Calculated properties

IrIn2 in Fddd, +1.5% biaxial strain in the (001) plane by DFT-r2SCAN → a-axis length 5.440 Å, b-axis length 10.04 Å, length of lattice vector c 17.86 Å, crystallographic density D_x 11.49 g/cm³, mean nearest-neighbour distance 2.749 Å, shortest bond length from In to its first coordination sphere 2.708 Å
PtAlIn in P4/nmm, +2.25% uniaxial strain along [100], other dimensions held by DFT-HSE06 → density of electronic states g(E) within roughly 0.2 eV on either side of the Fermi level 0.345 states/eV per atom, E(ε) − E(0) 4.236 meV per atom, σ_uniaxial (tensile > 0) 3.224 GPa
MoTaS4 in P-6m2 by r2SCAN+rVV10 → a-axis length 3.254 Å, length of lattice vector c 12.33 Å, crystallographic density D_x 5.950 g/cm³, mean nearest-neighbour distance 2.437 Å, shortest bond length from Mo to its first coordination sphere 2.422 Å, longest Mo bond length in the first coordination shell 2.422 Å
SrCaMgPAs in Cmc21 by DFT-HSE06 → longest Mg bond length in the first coordination shell 2.751 Å
La2TiZnAs2O2 in P-4m2, +1.5% uniaxial strain along [100] by DFT (LDA) → density of electronic states g(E) within roughly 0.2 eV on either side of the Fermi level 0.547 states/eV per atom
YCr3Ni2 in P6/mmm by PET-OMat-S (machine-learned potential) → bulk modulus B 103 GPa
Sc4LiZnGa2 in P4/mmm by DFT-r2SCAN → computed VBM–CBM gap 0.00 eV
titanium tritelluride (TiTe3) in P4/mmm, +2% biaxial strain in the (110) plane, other dimensions held by SevenNet-l3i5 (machine-learned potential) → E(ε) − E(0) 8.623 meV per atom, half-trace of the in-plane stress tensor (compression negative) 2.329 GPa
C10H2F4O2Se in P-1 by r2SCAN+D3(BJ) (remark: doubtful) → directionally averaged hole effective mass (harmonic mean) 7.229 m_0
MgBe3Se4 in P-43m, +1.5% biaxial strain in the (001) plane by DFT-PBEsol → computed minimum direct band gap 2.451 eV
Cd2ZnS2Te in P3m1, -0.75% uniaxial strain along [1-100] by DFT (LDA) → E(ε) − E(0) 0.164 meV per atom, σ_uniaxial (tensile > 0) -0.336 GPa
MoZn7 in Fm-3m by MACE-MPA-0 (machine-learned potential) → formation enthalpy -0.01 eV per atom
Li2MoTe4 in I-42m by GW (G0W0 from r2SCAN) → computed minimum direct band gap 1.573 eV
Al5Ga3N4As4 in R3m by PET-MAD-S 1.6 (machine-learned potential) → lowest zone-center optical phonon frequency (negative if imaginary) 39.10 cm^-1
TiMo5 in Cmmm by EAM (force field) → mean atomic volume 15.9 Å^3/atom
PtC2O4 in P2_1/c by DFT-PBEsol → crystallographic density D_x 4.866 g/cm³, mean nearest-neighbour distance 1.378 Å, avg. NN distance at the Pt site (6 neighbors) 2.248 Å